Computed values

HSE06-D3(BJ)//r2SCAN+rVV10 run on In2O3 (bixbyite), (111) surface, no adsorbates, reaction InCl3(THF)* + THF(g) → InCl3(THF)2* at a top In atom (originally bonded to 5 O), 1.78 nm² cell (remark: not checked against measurements; a state may be metastable) finished: ΔE_uptake of the ligand = -0.45 eV
r2SCAN+SOC run on LuOs2Si2 in I4/mmm, tetragonal (remark: not checked against measurements) finished: a-axis Drude plasma energy squared = 17.9 eV², square of the intraband plasma energy along the c axis = 23.2 eV²
PBEsol ΔSCF on r2SCAN+rVV10 geometries run on clean Cu(111) surface, C atom (bonded to 3 H and C; one of 2 alike) of intact adsorbed acetylacetone (enol), coverage 1.14 per nm² (remark: not checked against measurements) finished: core-level C 1s binding-energy shift (relative to C bonded to 3 H and C in gaseous Hacac, 1.50 Å from its heavy neighbour, after adding the adsorbate-free surface's work function) = -1.10 eV
harmonic transition-state theory on r2SCAN+rVV10//rev-vdW-DF2 run on the reaction cyclo[C(CHC)CHCHCHCHCH]* → cyclo[C(CHC)CHCCHCHCH]* + H* on Ru(10-11) (remark: the same calculation in rev-vdW-DF2 missed its lab check on barriers) finished: log10 kf(200 °C) in s⁻¹ = 5.9, log10 kf(300 °C) in s⁻¹ = 7.2, log10 kf(400 °C) in s⁻¹ = 8.1, log10 of the backward rate constant in site⁻¹ s⁻¹ at 300 °C and unit coverages = 7.3
HSE06 run on near-interface V_O in a SiO2/Si3N4 stack, 2.7 Å into the amorphous SiO2 from interface 1, at a site bonded to 2 Si (remark: one site in one model; this method missed its lab check; includes rebonding) finished: E − EV of amorphous Si3N4 for the vertical -1 → 0 transition = 2.14 eV, Franck-Condon relaxation energy in charge state 0 after the vertical transition from -1 = 1.62 eV, mass-weighted displacement ΔQ between charge states 0 and -1 = 8.8 amu^½ Å
HSE06 on r2SCAN geometries run on amorphous multicomponent oxide with In, Ga and Zn cations in a mole ratio of 4:1:1, Zn atom (bonded to 5 O; to 4 O without the defect; 3.11 Å from the defect) at interstitial H (charge -1; as H on metal; nearest metals In at 1.8 Å, In at 1.9 Å, Zn at 3.1 Å, In at 3.3 Å and Ga at 3.3 Å) (remark: such values missed their lab check; a learned potential made the glass; usually not the lowest form at this charge) finished: ⁶⁷Zn quadrupolar coupling constant C_Q = 33.8 MHz
transition-state theory on r2SCAN+rVV10 run on amorphous Al2O3 with 7.2×10¹⁴ OH/cm², reaction [C4H10O3P]* + Mo(PhEt)2 → [C4H10O3P]Mo(PhEt)* + PhEt (Mo(PhEt)2 = bis(ethylbenzene)molybdenum) at a full inhibitor layer of butylphosphonic acid (bound by BuPO3H2 + OH* → PC4H10O3* + H2O; 5.4 per nm²), 1.11 nm² cell, gas at 10 Pa (remark: not checked against measurements; crowded by its periodic images; from a constrained structure, not a true saddle; one patch of a glass that a learned potential made; the constraint may raise the top; the reference layer relaxed to a lower form; the separated products may be too high; the slab has a lower form; with estimated vibrations) finished: common logarithm of the net per-site reaction rate in s⁻¹ at 150 °C, competition from other reactions ignored = -40.4, common logarithm of the net per-site reaction rate in s⁻¹ at 250 °C, competition from other reactions ignored = -33.2, common logarithm of the net per-site reaction rate in s⁻¹ at 350 °C, competition from other reactions ignored = -28.2
r2SCAN run on YAl3N4 in Cm, monoclinic, interstitial H (H_i), an ordered alloy finished: hydrogen Bader net charge at a total defect charge of +1 = 0.28 e, hydrogen Bader net charge at a total defect charge of -1 = -0.76 e
r2SCAN ΔSCF on HSE06 geometries run on layer of (001)-oriented m-HfO2 with an amorphous SiO2 underlayer, Si atom (bonded to 4 O at 1.60 to 1.65 Å; 3.5 Å from the defect's centre; 4.3 Å into the amorphous SiO2 from the interface) at interstitial H (charge +1; 6.7 Å into the amorphous SiO2 from the interface) in a stack (remark: atoms' shifts narrowly missed their lab check; one small model of the interface; the frozen core made Si's shifts 12% too large in test molecules) finished: Si 2p XPS peak shift toward higher binding energy from the average position inside the amorphous SiO2 before the defect is introduced = 0.78 eV
PBEsol run on ScAuGe in P63mc, hexagonal, r2SCAN structure finished: ρ₀λ product along a (constant mean free path approximation) = 101 ×10⁻¹⁶ Ω m², product of bulk resistivity and electron mean free path for current along c, with constant mean free path = 98.0 ×10⁻¹⁶ Ω m², ρλ product (constant mean free path, from the direction-averaged conductivity) = 99.7 ×10⁻¹⁶ Ω m²
r2SCAN ΔSCF run on wurtzite aluminum nitride in P63mc, hexagonal, C-vacancy pair (CN–VN), charge +2, atom: C with 4 Al at 1.85 to 1.94 Å, part of the defect (remark: such values missed their lab check) finished: C 1s core-level binding energy shift relative to substitutional C on the N site in charge state -1 = 1.96 eV, initial-state C 1s binding-energy shift with respect to the C_N defect with charge -1 = 2.22 eV, final-state contribution to the C 1s core-level shift relative to C on the N site in charge state -1 = -0.26 eV
CCSD(T)//ωB97X-D3(BJ) run on gas-phase reaction e + RuI3 → RuI2 + I⁺ + 2e (remark: not checked against measurements; includes a large, rough spin-orbit shift) finished: thermochemical threshold Eth(0 K) = 11.88 eV
r2SCAN on r2SCAN+rVV10 geometries run on a-SiO2 with OH coverage of 4.1 nm⁻², N atom (in a molecule with no bond to the surface; bonded to H, N and C) of intact adsorbed benzotriazole, coverage 0.69 per nm² (remark: one small patch, and a learned potential made the glass; the surface is metastable, as it has a lower form) finished: N Bader charge (ground state) = -0.87 e, final-state Bader charge of N, including the core-hole charge = -0.97 e, increase in the adsorbate's Bader electron population with the core hole (an overestimate of the charge transfer) = 0.10
transition-state theory on rev-vdW-DF2//r2SCAN+rVV10 (no better than guessing on published processes) run on pair of bare W(110) and, as its reference, amorphous HfO2 with 6.7 OH/nm², initial uptake of tetrakis(dimethylamido)hafnium after the inhibitor thiophene (100 Pa; a full layer wherever it stays), precursor at 10 Pa (remark: this method missed its lab check on sticking probabilities; first steps on ideal surfaces, not a film's selectivity; one patch of a glass that a learned potential made; this approach missed its lab check on selectivity; uptake on W(110) is rough) finished: lg of the substrate-to-substrate uptake rate ratio, W(110) divided by HfO2, T = 150 °C = -11.9, lg of the substrate-to-substrate uptake rate ratio, W(110) divided by HfO2, T = 250 °C = -11.7, lg of the substrate-to-substrate uptake rate ratio, W(110) divided by HfO2, T = 350 °C = -11.3
r2SCAN-D4//ωB97X-D3(BJ) run on gas-phase electron-impact dissociative ionization e + VOBr2 → VBr2⁺ + O + 2e (remark: not checked against measurements) finished: thermochemical threshold Eth(0 K) = 14.80 eV
r2SCAN run on antipolar orthorhombic (Pbca) Hf0.5Zr0.5O2 with Sn on 6.25% of the cation sites and uncompensated vacancies on 1.56% of the O sites, stress-free, one quasi-random Hf15Zr15Sn2O63 cell (remark: not checked against measurements) finished: energy difference from the polar Pca2_1 phase, E − E(Pca2_1) = -5.8 meV per formula unit
DD-RSH-CAM run on ZB gallium arsenide, Fe substitutional on Ga (FeGa) (remark: spin-orbit coupling matters here, and is left out; less sure for a partly filled d or f shell; this method missed its lab check) finished: (0/-) CTL above the VBM = 0.42 eV, (0/-) CTL below the CBM = 1.16 eV [observed: GaAs (F-43m): defect level above the valence band = 0.5108 eV (for Fe, acceptor), defect level below the conduction band = 0.85 eV (for Fe, 218 K, acceptor, substitutional, DLOS)]
ωB97M-V//ωB97X-D3(BJ) run on gas-phase dissociative ionization e⁻ + InMe2(GeH3) → InMe2 + GeH3⁺ + 2 e⁻ (remark: not checked against measurements) finished: thermochemical threshold Eth(0 K) = 10.51 eV
r2SCAN-D4//ωB97X-D3(BJ) run on gas-phase electron-impact dissociative ionization e + IF7 → IF6⁺ + F + 2e (remark: not checked against measurements) finished: thermochemical threshold Eth(0 K) = 12.02 eV
r2SCAN+rVV10 run on EtSH adsorbed on hydroxylated monoclinic HfO2(001), with 7.6 bridging OH per nm², coverage 0.95 per nm², intact (remark: not checked against measurements) finished: adsorption energy E_ads (negative = exothermic) = -0.93 eV
r2SCAN+rVV10 run on Si(111), with one H on each top Si atom, etch step (*Si)GeCl3 + H2O(g) → *SiH + GeCl3(OH)(g) (H2O breaking the last Ge-Si back bond), 1.15 nm² cell finished: change in the slab's outward dipole per simulation cell on going from the unreacted surface to the saddle point = 0.49 e Å, TS Hirshfeld charge (reacting Si atom) = -0.06 e, TS Hirshfeld charge (reacting Ge atom) = 0.44 e, TS Hirshfeld charge (reacting O atom) = -0.16 e, TS Hirshfeld charge (reacting H atom) = 0.05 e, change in perpendicular dipole moment per cell from the starting surface to the end of the step (positive towards the vacuum, any evolved gas removed) = 0.42 e Å
CCSD(T)//ωB97X-D3(BJ) run on gas-phase dissociative electron attachment e⁻ + SiH2(NEtMe) → SiH2 + NEtMe⁻ (remark: not checked against measurements) finished: thermochemical threshold Eth(0 K) = 2.32 eV
RPBE run on fluorite-type cobalt disilicide, V_Co-mediated Pt_Co diffusion, path: the lowest for long-range travel (remark: a rival form or path lies close; not checked against measurements) finished: minimum eigenvalue of ΔPij = Pij(saddle) − ⟨Pij(ground state)⟩, averaged over orientations, P being the elastic dipole tensor (positive for expansion) = 5.4 eV, intermediate principal value of the saddle-point elastic dipole tensor relative to the orientation-averaged ground state (positive = expansive) = 6.4 eV, largest eigenvalue of ΔPij = Pij(saddle) − ⟨Pij(ground state)⟩ averaged over orientations (positive for lattice expansion) = 10.8 eV
r2SCAN-D4//ωB97X-D3(BJ) run on gas-phase dissociation TeMeBr → TeMe + Br (remark: not checked against measurements) finished: dissociation energy at 0 K = 2.20 eV
r2SCAN with HSE06 band edges run on HZO (HfZrO4) in Cmmm, orthorhombic, Sb substitutional on Hf (SbHf), in the growth that favours it most, with chemical potentials relative to the elements of -0.57 eV for Sb and -7.48 eV for Hf (remark: the host itself is unstable; the chemical potentials are unsure; not checked against measurements) finished: E_f(q = +1, EF = E_VBM) = -2.79 eV, E_f(q = 0, EF = E_VBM) = 0.95 eV, E_f(q = -1, EF = E_VBM) = 3.92 eV, E_form (EF at midgap) = -0.14 eV
LAK on r2SCAN geometries run on low-density amorphous structure of InGaZnO4 at 5.53 grams per cubic centimetre, O atom (bonded to 1 In, 1 Ga and 1 Zn; 3.12 Å from the defect) at interstitial H (charge -1; as H on metal; nearest metals In at 1.9 Å, In at 2.3 Å, Ga at 3.2 Å, In at 3.2 Å and In at 3.3 Å) (remark: such values missed their lab check; a learned potential made the glass; usually not the lowest form at this charge) finished: C_Q(¹⁷O) = 4.33 MHz
r2SCAN+rVV10 run on clean Mo(110) surface, inhibitor layer of HCOOH (bound by HCOOH → CHO2* + ½ H2), 1.54 nm² cell (remark: this method missed its lab check on layers' densities and losses; the full layer is bonded otherwise than a lone molecule) finished: number of molecules per unit area at saturation (until sites run out or further molecules gain over 1.7 eV less than the first) = 7.2 molecules per nm²
ωB97X-D3(BJ) run on entrance-channel complex of the gas-phase MoOF4 + N2H4 → MoO(NH2NH)F3 + HF protolysis, singlet finished: hydrogen–fluorine distance for the bond that the reaction forms = 2.42 angstrom, Mayer bond order (MBO) of the H–F bond created during the reaction = 0.00
PBEsol run on rutile-type TiO2 with 1 substitutional Ca on the Ti sublattice and 1 vacancy on the O sublattice per 8-formula-unit cell, lowest arrangement found, stress-free, space group Cm, the ideal rutile cell's axes a ≤ b (remark: not checked against measurements) finished: unit cell parameter a = 4.806 angstrom, lattice parameter b = 4.806 angstrom, c lattice parameter = 3.001 angstrom, V/Z = 34.38 Å^3, largest absolute difference between a cell angle and 90° = 7.2 deg
LDA run on Fe-doped polar orthorhombic HfO2 (Pca2₁) with Fe on 6.25% of cation sites and charge-compensating vacancies on 1.56% of O sites, stress-free, one quasi-random Hf30Fe2O63 cell (remark: not checked against measurements) finished: BH = 217 GPa, Hill-averaged shear modulus = 108 GPa
r2SCAN+rVV10 run on clean Ge(001)-2x1 with its in-plane lattice constant changed by −1.5%, reaction Si2H6(g) → Si2H5* + H* (dissociative adsorption) at the two atoms of one dimer (bare Ge and bare Ge), 2.48 nm² cell finished: Si–Ge distance for the bond formed in the reaction, in the product = 2.38 angstrom, H–Ge distance for the bond formed in the reaction, in the product = 1.54 angstrom
r2SCAN run on W5Si3 in I4/mcm (remark: not checked against measurements) finished: closed hole pocket share of the Fermi surface area = 39 %, fraction of the Fermi surface area on open sheets = 24 %, fraction of the total Fermi surface area in closed electron pockets = 37 %